Si(110), with one H on each top Si atom, etch step (*Si)SiF3 + HF(g) + NH3(g) → *SiH + NH3(g) + SiF4(g) (HF breaking the last Si-Si back bond, with NH3 as the proton's relay; once the site has reacted with 2 HF), 1.25 nm² cell
functional: HSE06-D3(BJ)//r²SCAN+rVV10 with a CCSD(T) cluster correction
remark: r2SCAN+rVV10 missed its lab check on barriers; may include the relief of strain in an etched pit
reverse barrier (from the adsorbed products): 2.90 eV